r²SCAN+rVV10 predicts that C7H8BrNO2S in P21/c has an occupation n_2p per N atom of 3.9, an occupied N 2p band center relative to the valence band maximum of -5.41 eV, an occupation n_3p per S atom of 1.4, an occupied S 3p band center relative to the valence band maximum of -7.34 eV, an occupation n_4p per Br atom of 5.0 and an occupied Br 4p band center relative to the valence band maximum of -2.31 eV.
r²SCAN predicts that BaMgGa2Al2 in P-3m1 has an occupation n_3p per Al atom of 2.3 and a centre of gravity of the occupied Al 3p states with respect to the Fermi energy of -3.26 eV.
r²SCAN gives Ti2S3 (titanium(III) sulfide) in P21/m an occupation n_3d per Ti atom of 2.8, a centre of gravity of the occupied Ti 3d states with respect to the Fermi energy of -3.13 eV, an occupation n_3p per S atom of 4.6 and a centre of gravity of the occupied S 3p states with respect to the Fermi energy of -4.19 eV.
r²SCAN predicts that kalistrontite (potassium strontium sulfate) has an occupation n_3p per K atom of 6.0, an occupied K 3p band center relative to the valence band maximum of -10.94 eV, an occupation n_3p per S atom of 1.2, an occupied S 3p band center relative to the valence band maximum of -5.73 eV, an occupation n_2p per O atom of 5.0 and an occupied O 2p band center relative to the valence band maximum of -2.46 eV.